Computed values

Formula  Symmetry  Functional  Remark  Average volume per atom [Å3/atom]
Co1 Nb4 Ta4  #139  r²SCAN  -  17.2
B1 Pt1 V1  #63  SevenNet-0 (machine-learned potential)  -  11.5
Zr4C3  Cmmm  GGA-PBEsol  -  14.5
Li2 N5 Ta3  #12  r2SCAN+D3(BJ)  -  9.8
Cu3 Ni3 Sn2  #6  GGA-PBEsol  -  13.0
Co1 Fe4 Mn2  #5  r²SCAN  -  12.6
Ga2 Sc1 Se6 Y3  #8  r²SCAN  -  24.3
B1 Sb2 Ti1 Zr5  #38  PET-OMat-S (machine-learned potential)  -  20.1
F6 Ga1 Nb1  #2  PET-OMat-S (machine-learned potential)  -  21.7
Cu1 In1 S1 Te1  #1  r²SCAN  -  25.5
Fe1 Pt1 Sn6 Sr2  #38  GGA-PBEsol  -  24.8
CoNi4  I4/m  MACE-MPA-0 (machine-learned potential)  -  11.0
Zr5AlPb2  I4/mcm  EAM (force field)  doubtful: it relaxed to a cell whose proportions differ from the given one's by over 8%  26.4
MgBeSi2As3P  P1  HSE  -  20.4
CrFe2Al  P4/mmm  SevenNet-l3i5 (machine-learned potential)  -  11.4
Co4 Fe1 Ni1 Pd2  #8  r²SCAN  -  12.1